DFT results

Formula, Symmetry, Theory, Remark, Highest optical phonon frequency at Γ [cm⁻¹]
Cd2HgZnSTe3, Amm2, DFT-r2SCAN, without LO-TO splitting, 238